DFT results

With r²SCAN, we obtain for rhombohedral Sr₇Ru₆O₂₁(011̄2) surface (R3) (terminated by SrO (out of SrO₂) over O (out of SrO₂) and Ru) an average surface formation energy of 1.18 J/m² and a mean tensile surface stress averaged over in-plane directions of 0.1 N/m.

With r²SCAN, we obtain for the (110) surface of Zr4RhIr (I422) (ending in half a plane of Zr over Zr) an average surface formation energy of 1.87 J/m² and a mean tensile surface stress averaged over in-plane directions of 1.2 N/m.